Calculated properties

crystal; symmetry; method; lowest optical phonon frequency at Γ (imaginary shown as negative) [cm^-1]
RbNaLiNiO2; I-4m2; DFT (r2SCAN); -510.9